Simulation summary

Crystal & Symmetry & System & Functional & Remark & Result \\
\hline
Rb$_2$ZrBrCl$_5$ & I4mm & - & MS1 & - & ΔH$_f$ -2.05 eV atom⁻¹ \\
AuCu$_2$Zn & Pmmm & - & HSEsol & - & near-Fermi-level density of states (DOS, window half-width ≈ 0.4 eV) 0.233 states/eV per atom \\
TiPt$_4$Au$_4$ & Cm & - & HISS & - & near-Fermi-level density of states (DOS, window half-width ≈ 0.4 eV) 0.242 states/eV per atom \\
Ti$_2$Se$_3$(0 1 0) surface & P2$_1$/m & film thickness 3.5 Å & r²SCAN & - & near-Fermi-level density of states (DOS, window half-width ≈ 0.2 eV) 0.759 states/eV per atom \\
HfAgZn & P4/nmm & - & GGA-PBEsol & - & K$_0$ 117 GPa \\
Na$_4$BeAlSi$_4$O$_{12}$Cl & I$\bar{4}$ & Si$_{\mathrm{i}}$ (q = 0), 46-atom supercell, referenced to the pure elements & HSE & - & defect formation energy 4.37 eV \\
MnFe$_5$PdNi$_3$ & P4mm & - & PET-OMat-S (machine-learned potential) & - & K$_0$ 100 GPa \\
Mn$_3$Fe$_3$Ge$_2$ & P$\bar{6}$m2 & In$_{\mathrm{Ge}}$ (site 1 of 2), 1/6 substitution & HISS & doubtful: the cells may be in different spin or electronic states, so their differences needn't come from the stated change & near-Fermi-level density of states (DOS, window half-width ≈ 0.4 eV) 0.240 states/eV per atom; spin polarisation near the Fermi level -7.94 %; total magnetic moment per cell 63.21 Bohr magnetons; maximum site-projected spin moment 4.141 Bohr magnetons \\
Ca$_3$Ag$_2$AuPSb$_2$ & Amm2 & - & r²SCAN & doubtful: the cell and its end members may not have kept one structure & ΔE$_{mix}$ vs. P$\bar{6}$2m Ca$_3$Ag$_3$PSb$_2$ and P$\bar{6}$2m Ca$_3$Au$_3$PSb$_2$ -1.890 meV per atom \\
Mg6IrBi2 & P31m & Mn atom occupying an Ir lattice site, 1 in every 6 substituted & r2SCAN+rVV10 & - & near-Fermi-level density of states (DOS, window half-width ≈ 0.4 eV) 0.295 states/eV per atom; spin polarisation near the Fermi level -5.83 %; maximum site-projected spin moment 4.020 Bohr magnetons \\
L12 PdCu$_3$ & - & Cr$_{\mathrm{Pd}}$, 1/8 substitution & r2SCAN+rVV10 & - & near-Fermi-level density of states (DOS, window half-width ≈ 0.4 eV) 0.361 states/eV per atom; spin polarisation near the Fermi level 5.63 %; total magnetic moment per cell 4.602 Bohr magnetons; maximum site-projected spin moment 3.599 Bohr magnetons \\
strontium metatantalate (SrTa$_2$O$_6$) & P4/mmm & Sr$_{\mathrm{i}}$ (q = 0), supercell size: 36 atoms & r²SCAN & - & max. displacement of host atoms 0.112 Å \\
Ir$_3$Ge(1 0 1) surface & I4/mcm & film thickness 8.8 Å & TM & doubtful: it includes the strain energy of another functional's geometry & surface energy γ 2.50 J/m² \\
LaFeSn$_3$(1 0 0) surface & I4mm & film thickness 4.7 Å & HSE & - & near-Fermi-level density of states (DOS, window half-width ≈ 0.2 eV) 0.205 states/eV per atom; spin polarisation near the Fermi level -11.84 %; maximum site-projected spin moment 3.009 Bohr magnetons \\
FrMnBr$_3$ & P6$_3$/mmc & - & r²SCAN & not the ground state & ΔH$_f$ -1.72 eV atom⁻¹ \\
Ag$_4$In & I4/m & - & r²SCAN & - & ΔH$_f$ -0.04 eV atom⁻¹ \\
MnPd2Au & P4/mmm & - & GGA-PBEsol & - & near-Fermi-level density of states (DOS, window half-width ≈ 0.4 eV) 0.500 states/eV per atom; spin polarisation near the Fermi level 17.74 %; VRH shear modulus G 74.14 GPa; Young's modulus (Voigt–Reuss–Hill average) 195.5 GPa; c$_{11}$ 242.9 GPa; c$_{12}$ 133.9 GPa \\
Nb2WVS8 & Pmm2 & neutral S vacancy (site 1 of 4), 24-atom cell & r2SCAN+D3(BJ) & - & near-Fermi-level density of states (DOS, window half-width ≈ 0.4 eV) 0.478 states/eV per atom \\
ordered LaSe$_{0.75}$S$_{1.25}$ & P1 & - & vdW-DF-cx & doubtful: the gap is so narrow that the bands may be inverted & harmonic average of the effective mass of holes over crystal directions 0.348 mₑ \\
Rh$_2$Ni$_3$(0 0 1) surface & Immm & film thickness 6.4 Å & HSE & - & near-Fermi-level density of states (DOS, window half-width ≈ 0.2 eV) 0.358 states/eV per atom; spin polarisation near the Fermi level -40.12 %; maximum site-projected spin moment 1.285 Bohr magnetons \\
MgCd$_3$STe$_3$(11$\bar{2}$0) surface & P3m1 & film thickness 8.9 Å & GGA-PBEsol & - & ionization energy 5.49 eV \\
IrPTe(0 0 1) surface & P2$_1$/c & film thickness 12.1 Å & SevenNet-l3i5 (machine-learned potential) & - & surface energy γ 0.63 J/m² \\
MgAgAs-type TmAuSn & - & - & HSE03 & - & magnetization M 0.59 μB/atom \\
La$_4$PdPtN$_4$ & Cmmm & - & GGA-PBEsol & - & volume 17.3 Å³ per atom \\
Cd2Hg2ZnSe5 & I-4m2 & (100) surface, 4.2 Å film & HSE & - & surface energy γ 0.19 J/m² \\
SnGe5 & Pmm2 & neutral Sn vacancy, 24-atom cell & r²SCAN & - & near-Fermi-level density of states (DOS, window half-width ≈ 0.4 eV) 0.217 states/eV per atom \\
Li$_2$BaSiTe$_4$ & I$\bar{4}$2m & Sb$_{\mathrm{Te}}$, 1/16 substitution & DFT-LDA & - & total magnetic moment per cell 0.924 Bohr magnetons; maximum site-projected spin moment 0.205 Bohr magnetons \\
Pt5PdCo4Ni2 & Imm2 & - & GGA-PBEsol & - & magnetization M 0.91 μB/atom \\
La$_2$Rh$_3$AuGa$_4$ & P$\bar{4}$m2 & v$_{\mathrm{La}}$ (q = 0), supercell size: 30 atoms & GGA-PBEsol & - & near-Fermi-level density of states (DOS, window half-width ≈ 0.4 eV) 0.641 states/eV per atom \\
Na$_2$CoSnO$_4$ & P2/m & F$_{\mathrm{O}}$ (3-fold site), 1/16 substitution & PBEsol+DMFT & - & highest long-lived on-site d-electron moment in the paramagnetic (PM) phase 2.900 Bohr magnetons; max. d-shell μ$_{inst}$ 2.919 Bohr magnetons \\
MoPt$_5$Cu$_4$ & P4/mmm & - & r2SCAN+D3(BJ)-ATM & - & calculated energy band gap 0.00 eV \\
MgPdAuZn & F$\bar{4}$3m & - & HSE & - & near-Fermi-level density of states (DOS, window half-width ≈ 0.2 eV) 0.265 states/eV per atom; ⟨v$_F$⟩ 13.24 10⁵ m/s \\